First-principles data

1. gaseous IrO, name: iridium monoxide: B2GP-PLYP-D3(BJ)//ωB97X-D3(BJ) (remark: not checked against measurements; includes a large, rough spin-orbit shift; a ground state's spin is unsure) VEA 2.01 eV, AEA 2.02 eV
2. gaseous SnOI2, name: diiodooxotin: CCSD(T)//ωB97X-D3(BJ) (remark: not checked against measurements; probably a little low, as the bonds to iodine come out too short) VEA 1.67 eV, first VDE of the corresponding monoanion 3.68 eV
3. gaseous MoI4, name: molybdenum tetraiodide: PBE0-D3(BJ)//ωB97X-D3(BJ) (remark: not checked against measurements; probably a little low, as the bonds to iodine come out too short) VEA 2.40 eV, first VDE of the corresponding monoanion 3.29 eV
4. gaseous FeI, name: iron monoiodide: ωB97M-V//ωB97X-D3(BJ) (remark: not checked against measurements; a ground state's spin is unsure; probably a little low, as the bonds to iodine come out too short) VEA 1.85 eV
5. gaseous IrOCl2, name: dichlorooxoiridium: B2GP-PLYP-D3(BJ)//ωB97X-D3(BJ) (remark: not checked against measurements; includes a large, rough spin-orbit shift; spin-contaminated) VEA 2.35 eV
6. gaseous RuO3, name: ruthenium trioxide: B2GP-PLYP-D3(BJ)//ωB97X-D3(BJ) (remark: not checked against measurements; spin-contaminated) VEA 2.01 eV, AEA 2.44 eV
7. gaseous InFI, name: fluoroiodoindium: PBE0-D3(BJ)//ωB97X-D3(BJ) (remark: not checked against measurements; probably a little low, as the bonds to iodine come out too short) VEA 2.57 eV, first VDE of the corresponding monoanion 3.36 eV
8. gaseous IrI2, name: iridium diiodide: CCSD(T)//ωB97X-D3(BJ) (remark: not checked against measurements; probably a little low, as the bonds to iodine come out too short) VEA 3.16 eV, first VDE of the corresponding monoanion 3.30 eV
9. gaseous MnBr2, name: manganese dibromide: ωB97M-V//ωB97X-D3(BJ) (remark: not checked against measurements) VEA 1.68 eV, AEA 1.70 eV, first VDE of the corresponding monoanion 1.73 eV
10. gaseous WFCl5, name: pentachlorofluorotungsten: ωB97M-V//ωB97X-D3(BJ) (remark: not checked against measurements; far from the other functionals) VEA 4.18 eV, AEA 4.42 eV, first VDE of the corresponding monoanion 4.61 eV
11. gaseous Mo(CO)2(NO), name: dicarbonyl(nitrosyl)molybdenum: r2SCAN-D4//ωB97X-D3(BJ) (remark: not checked against measurements; lacks the spin-orbit correction) VEA 1.41 eV
12. gaseous CuCl(OH2), name: aquachlorocopper: r2SCAN-D4//ωB97X-D3(BJ) (remark: not checked against measurements) VEA 0.58 eV, EA_ad (anion is a loosely bound fragment complex) 0.68 eV, VDE of the anion (dissociated into weakly bound fragments) 2.16 eV
13. gaseous BiI3, name: bismuth triiodide: PBE0-D3(BJ)//ωB97X-D3(BJ) (remark: not checked against measurements; probably a little low, as the bonds to iodine come out too short) VEA 1.74 eV, first VDE of the corresponding monoanion 3.54 eV
14. gaseous NiF, name: nickel monofluoride: ωB97M-V//ωB97X-D3(BJ) (remark: not checked against measurements; not a one-electron transition, so may not be a spectrum's first strong band) VEA 1.27 eV
15. gaseous InHI2, name: hydridodiiodoindium: B2GP-PLYP-D3(BJ)//ωB97X-D3(BJ) (remark: not checked against measurements; probably a little low, as the bonds to iodine come out too short) VEA 0.58 eV, first VDE of the corresponding monoanion 2.60 eV
16. gaseous W(PH3), name: (phosphine)tungsten: ωB97M-V//ωB97X-D3(BJ) (remark: not checked against measurements; a ground state's spin is unsure; the neutral has a lower form) VEA 0.24 eV, adiabatic EA (anion rearranges during geometry optimization) 2.15 eV
17. gaseous SnClI2, name: chlorodiiodotin: r2SCAN-D4//ωB97X-D3(BJ) (remark: not checked against measurements; probably a little low, as the bonds to iodine come out too short) VEA 3.06 eV, first VDE of the corresponding monoanion 3.97 eV
18. gaseous CCl2, name: dichloromethylene: ωB97M-V//ωB97X-D3(BJ) (remark: not checked against measurements) VEA 1.14 eV, first VDE of the corresponding monoanion 1.91 eV
19. gaseous IrCl2(OH), name: dichloro(hydroxo)iridium: B2GP-PLYP-D3(BJ)//ωB97X-D3(BJ) (remark: not checked against measurements; a ground state's spin is unsure; spin-contaminated) VEA 2.01 eV
20. gaseous SiBr3I, name: tribromoiodosilane: ωB97M-V//ωB97X-D3(BJ) (remark: not checked against measurements) VEA 0.27 eV, AEA 1.45 eV, first VDE of the corresponding monoanion 2.84 eV
21. gaseous YI3, name: yttrium triiodide: PBE0-D3(BJ)//ωB97X-D3(BJ) (remark: not checked against measurements; probably a little low, as the bonds to iodine come out too short) VEA 1.67 eV, first VDE of the corresponding monoanion 1.87 eV
22. gaseous CoI(CO)3, name: tricarbonyliodocobalt: PBE0-D3(BJ)//ωB97X-D3(BJ) (remark: not checked against measurements; the double hybrid and the other functionals disagree; a ground state's spin is unsure; probably a little low, as the bonds to iodine come out too short) VEA 1.53 eV
23. gaseous Cr(CO)5, name: pentacarbonylchromium: r2SCAN-D4//ωB97X-D3(BJ) (remark: not checked against measurements; the double hybrid and the other functionals disagree) VEA 2.05 eV
24. gaseous CFBr, name: bromofluoromethylene: ωB97M-V//ωB97X-D3(BJ) (remark: not checked against measurements) VEA 0.77 eV, AEA 1.26 eV, first VDE of the corresponding monoanion 1.87 eV